LaLuAg2Cu2Zn6 (Imm2, orthorhombic) by DFT-PBEsol → bulk modulus 99 GPa
Si5CGe4 (I-4m2, tetragonal), 6 GPa by DFT-PBEsol → volume 17.6 Å³ per atom
CsLiGeF6 (P312) by PET-MAD-S 1.6 (machine-learned potential) (remark: without LO-TO splitting) → highest zone-center phonon frequency 604 cm⁻¹
GaSb (R-3m) by PET-OMAD-S (machine-learned potential) → transverse speed of sound in a polycrystal 2.056 km/s, elastic Debye temperature 222.7 K [lab value: GaSb (F-43m): transverse speed of sound = 2.52 km/s, Debye temperature = 266 K]
CdHfN2 (R-3m, rhombohedral), lattice parameters set to MgHfN2 values by SevenNet-l3i5 (machine-learned potential) (remark: without LO-TO splitting) → highest zone-center phonon frequency 704 cm⁻¹
Zr2InC (R3m, rhombohedral) by PET-MAD-S 1.6 (machine-learned potential) → bulk modulus 104 GPa [lab value: Zr2InC (MAX phase, P63/mmc): bulk modulus = 127 GPa]
Pb7ZnTe8 (Pmmm, orthorhombic) by r2SCAN+rVV10 (remark: doubtful: it includes the strain energy of another functional's geometry) → formation energy -0.43 eV per atom
Lu4Pd3PtBi4 (P-43m) by PET-OMat-S (machine-learned potential) → shear modulus (Hill average) 39.51 GPa, Young's modulus (Hill average) 102.2 GPa, elastic constant C11 126.8 GPa, elastic constant C12 60.57 GPa, elastic constant C44 44.47 GPa, Poisson's ratio (Hill average) 0.294
GeSb2Se4 (R-3m, rhombohedral), -0.75% uniaxial deformation along [0001] by r2SCAN+rVV10 → lattice constant a 4.013 Å, lattice constant c 38.48 Å, density 5.866 g/cm³, mean distance to the nearest neighbour 2.793 Å, shortest distance from Se to its first shell of neighbours 2.784 Å, longest distance from Se to its first shell of neighbours 2.994 Å
CaMg2Zn3 (P4/mmm, tetragonal) by r2SCAN+SOC → density of states within about 0.4 eV of the Fermi level 0.362 states/eV per atom
Ti4C (Pm-3m, cubic) by MACE-MPA-0 (machine-learned potential) → volume 14.9 Å³ per atom
La3Y3Bi3Te2Se (Cm, monoclinic), 1 GPa by DFT-r2SCAN → longest distance from Te to its first shell of neighbours 3.246 Å, change in volume -1.619 %
Pt5Zn (P4/mmm, tetragonal) by HSEsol → density of states within about 0.2 eV of the Fermi level 0.860 states/eV per atom
C2HgN2 (I-42d, tetragonal), 2 GPa by PET-OMAD-S+D3(BJ) (machine-learned potential) → lowest optical phonon at the zone centre (negative if imaginary) 35.86 cm⁻¹
NaAsF6 (R-3, rhombohedral) by DFT-PBEsol → shear modulus (Hill average) 7.50 GPa, Young's modulus (Hill average) 16.78 GPa, elastic constant C11 15.42 GPa, elastic constant C12 -2.77 GPa, elastic constant C13 7.05 GPa
La3LuLi4O4 (I4mm, tetragonal) by optPBE-vdW → density of states within about 0.4 eV of the Fermi level 0.505 states/eV per atom